- gaseous TiF4(CO)⁺, doublet, in loosely held pieces, cation of: carbonyltetrafluorotitanium: ωB97X-D3(BJ) (remark: DFT may falsely share the charge between the ion's pieces) Hirshfeld charge on Ti 0.98 e, lowest Hirshfeld (stockholder) charge at any one fluorine centre -0.13 e, most positive stockholder (Hirshfeld) charge of any F atom -0.02 e, Hirshfeld spin density on Ti 0.03, lowest Hirshfeld spin population on a single F atom 0.00, highest F Hirshfeld spin population 0.24
- gaseous Sn(iPr), name: isopropyltin: binary-encounter-Bethe (BEB) theory on Hartree-Fock orbitals with an ωB97M-V threshold (remark: not checked against measurements) total electron impact ionisation cross-section at 50 eV 13.0 Å², total electron impact ionisation cross-section at 70 eV 13.1 Å², total electron impact ionisation cross-section at 100 eV 12.3 Å², total electron impact ionisation cross-section at 200 eV 9.21 Å², total electron impact ionisation cross-section at 500 eV 5.19 Å², total electron impact ionisation cross-section at 1000 eV 3.09 Å²
- amorphous SiO2 with 4.1 OH per 100 Å² of surface, reaction O-H* + MoF6 → O-MoF5* + HF at a full inhibitor layer of butylphosphonic acid (bound by BuPO3H2 + OH* → PC4H10O3* + H2O; 3.4 per nm²), less one molecule per cell,, 1.45 nm² periodic slab, gas held at 10 Pa: transition-state theory on HSE06-D3(BJ)//r²SCAN+rVV10 (remark: not checked against measurements; an unconfirmed saddle; one patch of a glass that a learned potential made; the slab has a lower form; with estimated vibrations) log10 of the rate constant from the adsorbed state in s⁻¹ at 400 °C 1.8
- third intermediate in the aqueous cleavage of the Si-N bond of Si(NH2)3-NHSi(NH2)3 (a cluster model of silicon nitride) by acid hydrolysis with H3O⁺, 3 further explicit waters, etchant at 1 mol/L, associative path; at this point: adduct: ωB97M-V/SMD//B3LYP-D4 Si-N WBO (bond to leaving group) 0.77, IAO charge on the central Si atom 1.74 e, IAO atomic charge on the departing N atom -1.19 e, Si-O WBO (newly formed bond) 0.71
- amorphous Si3N4 with 4.3 F and 4.3 NH per nm², reaction Ru(tmm)(CO)3 → RuC7H6O3* (in which the surface's Si-N bond parts; Ru(tmm)(CO)3 = tricarbonyl(trimethylenemethane)ruthenium), 1.16 nm² cell: ωB97M-V//r²SCAN+rVV10 (remark: r2SCAN+rVV10 missed its lab check on barriers; its edge-sharing tetrahedra may be unusually reactive; one patch of a glass that a learned potential made; the slab has a lower form) surface reaction barrier starting from the adsorbed state 2.23 eV, saddle-point energy relative to the isolated reactants 1.50 eV
- amorphous Al2O3 with 7.2 OH per 100 Å² of surface, (dimethylamino)dimethyl(octyl)silane adsorbed, 2.22 nm² periodic slab, gas held at 10 Pa: transition-state theory on rev-vdW-DF2//r²SCAN+rVV10 (remark: not checked against measurements; crowded by its periodic images; one patch of a glass that a learned potential made; the slab has a lower form) log10 of the equilibrium fractional coverage by the intact molecule at 250 °C, ignoring reactions -5.4
- oxygen vacancy in Ru(0001)/amorphous HfO2/Ru(0001) capacitor stack, distance to the outermost electrode plane 9.3 Å, interface 1, in am-HfO2, coordination 3 Hf, sheet density 10.5×10¹³ cm⁻²: r2SCAN (remark: one site in one model) q at EF of the electrode 2 e, number of electrons transferred from the defect to the electrode (Bader) 0.75, shortest distance across the vacancy, Hf-Hf 3.32 Å
- amorphous Ga-Zn mixed oxide with a molar Ga-to-Zn ratio of 1:2, O atom (bonded to 1 Ga and 3 Zn; 3.99 Å from the defect) at interstitial H (charge -1; as H on metal; nearest metals Zn at 1.6 Å, Zn at 1.7 Å, Zn at 2.9 Å, Ga at 3.0 Å and Zn at 3.2 Å): r2SCAN (remark: such values missed their lab check; a learned potential made the glass; usually not the lowest form at this charge) ¹⁷O C_Q 3.14 MHz, ηQ 0.51
- orthorhombic HfO2 in Pca2_1, orthorhombic, point defect Au_i, in the most stable geometry along its diffusion pathway: HSE06 (remark: a rival form or path lies close; not checked against measurements) lowest eigenvalue of the elastic dipole tensor in charge state +3, with the Fermi level at the VBM (positive for lattice expansion) 24.6 eV, middle of the three eigenvalues of the elastic dipole P, charge state q = +3, Fermi level pinned at the VBM, P > 0 for expansion 26.9 eV, P_max(q = +3, EF = E_VBM), largest eigenvalue of the elastic dipole tensor (positive = expansion) 49.9 eV
- germanium dangling bond with two Si back-bonds and one Ge back-bond near the SiO2/Si0.5Ge0.5(001) interface, Si0.5Ge0.5 relaxed, 0.9 Å into the Si0.5Ge0.5 from interface 1, total charge +1, reaction: Ge-H + H on an anion → bare Ge + H2: HISS + transition-state theory with a kT/h prefactor (remark: one path at one site in one model; the reactants have a lower arrangement; the same calculation in HSE06 missed its lab check) log10 of the ZPE-corrected forward rate constant in s⁻¹ at 125 °C 4.8, log10 of the ZPE-corrected forward rate constant in s⁻¹ at 400 °C 8.3
- an interstitial O2 molecule in amorphous Ga-Zn oxide (Ga:Zn = 2:1), at a site beside a void where it rests at charge 0 as a triplet O2 molecule, with O bonded to no metal, and O bonded to no metal, Fermi level at the conduction band minimum, against O2 gas: HISS (remark: a learned potential made the glass; not checked against measurements, and a related check on crystals missed; without dispersion; one site in one model) defect formation energy, q = 0 0.15 eV, defect formation energy, q = -1 -1.08 eV, defect formation energy, q = -2 -1.86 eV
- CH2CC adsorbed on the Co/Si termination of CoSi(100): RPBE//rev-vdW-DF2 (remark: the same calculation in rev-vdW-DF2 missed its lab check) formation energy w.r.t. CH4(g) + H2(g) 5.23 eV